Calculated properties

| formula | space group | functional | average volume per atom [Å^3/atom] |
|---|---|---|---|
| Ta5Au | C2/m, monoclinic | HISS | 17.8 |